Compound & Symmetry & System & Theory & Remark & Result \\
\hline
tetragonal Pt$_{5}$Zn$_{4}$Ga(101) surface & P4/mmm & t$_{film}$ = 8.4 Å & r2SCAN+SOC & doubtful: the cells may differ in a second way, such as a distortion that only some of them made, so their differences needn't come from the stated change & work function 4.91 eV \\
orthorhombic ordered Ta$_{0.25}$Nb$_{0.75}$Mo & Pmmm & neutral molybdenum monovacancy (next to 6 Nb and 2 Ta), supercell of 32 atoms & r2SCAN & - & density of states within about 0.4 eV of the Fermi level 0.770 states/eV per atom \\